When NbVAl (space group Pnma, orthorhombic) is calculated with DFT (r2SCAN), the formation energy is -0.2 eV/atom.
We ran r2SCAN+U on Ba3Fe2IrO9 (space group P-3m1, trigonal) and found that its net magnetization is 0.0 μB per atom.
When Mn2FePt8 (space group C2/m, monoclinic) is calculated with DFT (r2SCAN), the Mn-site μ_spin magnitude (incl. SOC) is 3.98 μB, the Fe-site μ_spin magnitude (incl. SOC) is 3.48 μB and the total spin magnetic moment with spin-orbit coupling is 4.28 μB per formula unit.
When SrGaBrCl2 (space group P21/m, monoclinic) is calculated with r2SCAN+SOC, the spin splitting of the valence band is 0.00 meV, the spin-splitting parameter α of the valence band is 0.00 eV Å, the conduction-band spin splitting is 0.00 meV and the spin-splitting parameter α of the conduction band is 0.00 eV Å.
When ZnInF3 (space group Pm-3m, cubic) is calculated with DFT (r2SCAN), the K/G is 2.79, the speed of sound (longitudinal) is 4.74 km s⁻¹, the transverse wave speed c_T is 2.33 km s⁻¹, the v_m is 2.62 km s⁻¹, the characteristic Debye temperature Θ is 324 K and the κ_L,min is 0.90 W/mK.
We ran DFT (r2SCAN) on MnCu3Au4 (space group Pmma, orthorhombic) and found that its Mn-3d N(E_F) per eV per Mn atom is 0.29, its Cu-3d N(E_F) per eV per Cu atom is 0.092 and its Au-5d N(E_F) per eV per Au atom is 0.066.
We ran DFT (r2SCAN) on MoMnNi6 (space group P4/mmm, tetragonal) and found that its G is 105 GPa, its E is 271 GPa, its Poisson's ratio σ is 0.29, its volumetric mass density is 9.15 g/cm^3, its bulk modulus −V(∂P/∂V) is 214 GPa and its universal anisotropy factor A_U is 0.58.
When IrBiSb (space group P21/c, monoclinic) is calculated with r2SCAN shifted to the HSE06 gap, the refractive index at 589 nm for light polarized along b is 4.25, the refractive index for 589 nm light polarised at an angle of 40° to the a-axis is 4.51 and the n at 589 nm along the indicatrix axis 15° from the crystallographic c axis is 4.68.
When Si (space group Imma, orthorhombic) is calculated with DFT (r2SCAN), the first-neighbor distance r(Si–Si) is 2.30 Å.
We ran DFT (r2SCAN) on Rh4Ge3Sb (space group Pm) and found that its Bader partial charge averaged over Rh sites is -0.44 e, its Bader partial charge averaged over Ge sites is 0.40 e and its Bader partial charge averaged over Sb sites is 0.56 e.
We ran DFT (r2SCAN) on CsCd2F6 (space group P-31m, trigonal) and found that its average Bader volume per Cs atom is 38.4 Å³, its average Bader volume per Cd atom is 14.0 Å³ and its average Bader volume per F atom is 17.4 Å³.
When BaRhCuZn (space group R3m) is calculated with DFT (r2SCAN), the Ba-5d N(E_F) per eV per Ba atom is 0.51, the Rh-4d N(E_F) per eV per Rh atom is 0.58, the Cu-3d N(E_F) per eV per Cu atom is 0.11 and the Zn-3d N(E_F) per eV per Zn atom is 0.016.
We ran DFT (r2SCAN) on NiPdIO6 (space group P42nm, tetragonal) and found that its d_NN(I–O) is 1.95 Å, its d_NN(Ni–O) is 2.01 Å and its d_NN(Pd–O) is 2.03 Å.
We ran r2SCAN+U on CrRhO4 (space group I41md, tetragonal) and found that its wavelength at the reflectance minimum is 580 nm and its R_min at the reflectivity dip is 17 %.
We ran DFT (r2SCAN) on Li5UO6 (space group C2/m) and found that its O-site μ_spin magnitude (incl. SOC) is 0.06 μB and its total spin magnetic moment with spin-orbit coupling is 0.42 μB per formula unit.
When C28H26Mn2N4O10 (space group P-1, triclinic) is calculated with hybrid DFT (HSE06), the calculated minimum direct energy gap is 2.79 eV.
We ran DFT (r2SCAN) on Na2HfS3 (space group C2/m, monoclinic) and found that its mean atomic volume is 21 A^3/atom.
We ran DFT (r2SCAN) on CuIrS2 (space group P21/m, monoclinic) and found that its d_NN(Cu–S) is 2.15 Å and its d_NN(Ir–S) is 2.36 Å.
We ran hybrid DFT (HSE06) on Tl6Ge2O7 (space group P-3, trigonal) and found that its calculated VBM–CBM gap is 2.3 eV.
When HfNi5Si (space group P4/mmm, tetragonal) is calculated with DFT (r2SCAN), the interband imaginary permittivity ε″ at 0.5 eV is 15, the interband imaginary permittivity ε″ at 0.75 eV is 19, the interband imaginary permittivity ε″ at 1 eV is 27, the interband imaginary permittivity ε″ at 1.25 eV is 36, the interband imaginary permittivity ε″ at 1.5 eV is 42 and the interband imaginary permittivity ε″ at 2 eV is 34.
When C18H48Ge5 (space group R3, rhombohedral) is calculated with r2SCAN+rVV10, the energy above hull (E_hull) is 69 meV/atom, the cohesive energy per atom is 3.97 eV/atom and the volumetric mass density is 1.62 g/cm^3.
When Y2Pa2Se7 (space group Imm2) is calculated with DFT (r2SCAN), the maximum sphere-projected spin moment is 0.87 μB and the energy by which the best altermagnetic configuration is favored over the best non-altermagnetic one is -2.0 meV per magnetic atom.
When HfZr2C2 (space group C2/c) is calculated with DFT (r2SCAN), the stiffness matrix element C11 is 366 GPa, the stiffness matrix element C12 is 75.7 GPa, the stiffness matrix element C13 is 104 GPa, the stiffness matrix element C22 is 300 GPa, the stiffness matrix element C23 is 79.3 GPa and the stiffness matrix element C33 is 360 GPa.
When C6H2N3Cl3 (space group P21, monoclinic) is calculated with r2SCAN+rVV10 shifted to the HSE06 gap, the n(0) is 1.90, the ion-clamped dielectric constant is 3.61, the optical constant n at 589 nm is 1.97, the birefringence Δn at long wavelengths is 0.558, the birefringence at 589 nm is 0.633 and the ν_d is 18.